- Ag3 Zr2 (space group No. 129): r2SCAN reflectance trough wavelength 560 nm, reflectance R(λ_dip) 52 %
- Ca1 Ga9 Mn2 (space group No. 191): r2SCAN reflectance trough wavelength 550 nm, reflectance R(λ_dip) 56 %
- Cu1 Pd1 Pt1 Ti1 (space group No. 216): r2SCAN reflectance trough wavelength 410 nm, reflectance R(λ_dip) 48 %
- Al2 Ba1 Ge1 Si1 (space group No. 156): r2SCAN reflectance trough wavelength 700 nm, reflectance R(λ_dip) 39 %
- Ba2RhCu3Sb4 (space group P-4m2): r2SCAN reflectance trough wavelength 550 nm, reflectance R(λ_dip) 38 %
- Hf4Ru3Zn (space group Pmmm): r2SCAN reflectance trough wavelength 400 nm, reflectance R(λ_dip) 46 %
- Cu2 Ge1 Pd1 S4 (space group No. 121): r2SCAN reflectance trough wavelength 670 nm, reflectance R(λ_dip) 12 %
- La2 Pt3 Zn1 (space group No. 69): r2SCAN reflectance trough wavelength 670 nm, reflectance R(λ_dip) 43 %
- P1 Pd3 Sr1 (space group No. 129): r2SCAN reflectance trough wavelength 410 nm, reflectance R(λ_dip) 41 %
- Ir1 La1 Ni1 P1 Sn1 (space group No. 129): r2SCAN reflectance trough wavelength 550 nm, reflectance R(λ_dip) 43 %
- scandium (Sc) (space group No. 225): r2SCAN reflectance trough wavelength 410 nm, reflectance R(λ_dip) 38 %
- HfTa2Ga4 (space group I4/mmm): r2SCAN reflectance trough wavelength 510 nm, reflectance R(λ_dip) 45 %
- C14 HoOs2: r2SCAN reflectance trough wavelength 480 nm, reflectance R(λ_dip) 56 %
- Ga1 Ir1 Ni2 (space group No. 123): r2SCAN reflectance trough wavelength 620 nm, reflectance R(λ_dip) 55 %
- Co4 Ru1 Sc1 (space group No. 216): r2SCAN reflectance trough wavelength 480 nm, reflectance R(λ_dip) 55 %
- Au1 Si1 Sr1 (space group No. 198): r2SCAN reflectance trough wavelength 570 nm, reflectance R(λ_dip) 41 %
- Cu2 Ga1 Zn3 (space group No. 12): r2SCAN reflectance trough wavelength 670 nm, reflectance R(λ_dip) 62 %
- Al1 Cr1 Fe1 (space group No. 107): r2SCAN reflectance trough wavelength 720 nm, reflectance R(λ_dip) 51 %
- Al9 Ga1 Zn2 (space group No. 123): r2SCAN reflectance trough wavelength 720 nm, reflectance R(λ_dip) 77 %
- Al1 La1 Y1 Zn1 (space group No. 216): r2SCAN reflectance trough wavelength 620 nm, reflectance R(λ_dip) 54 %
- Ga1 La2 Ni4 P3 (space group No. 115): r2SCAN reflectance trough wavelength 640 nm, reflectance R(λ_dip) 38 %
- Mn2VAl (space group P4/mmm): r2SCAN reflectance trough wavelength 610 nm, reflectance R(λ_dip) 45 %
- Bi1 In2 (space group No. 139): r2SCAN+rVV10 reflectance trough wavelength 460 nm, reflectance R(λ_dip) 73 %
- Hf2Ga (space group I4/mcm): r2SCAN reflectance trough wavelength 530 nm, reflectance R(λ_dip) 40 %
- Ga2 Ge4 La3 (space group No. 12): r2SCAN reflectance trough wavelength 460 nm, reflectance R(λ_dip) 45 %
- BaMg2In2 (space group P4/mmm): r2SCAN reflectance trough wavelength 480 nm, reflectance R(λ_dip) 46 %
- B1 Ir6 Y2 (space group No. 225): r2SCAN reflectance trough wavelength 540 nm, reflectance R(λ_dip) 45 %
- Al3 Cu2 La3 (space group No. 63): r2SCAN reflectance trough wavelength 630 nm, reflectance R(λ_dip) 57 %
- La2In3Ga (space group Pmm2): r2SCAN reflectance trough wavelength 510 nm, reflectance R(λ_dip) 42 %
- DyNiIn (space group P-62m): r2SCAN reflectance trough wavelength 620 nm, reflectance R(λ_dip) 51 %
- Ba3SrPt8 (space group R3m): r2SCAN reflectance trough wavelength 420 nm, reflectance R(λ_dip) 36 %
- Ga3 La2 Mg1 Pd4 (space group No. 115): r2SCAN reflectance trough wavelength 390 nm, reflectance R(λ_dip) 37 %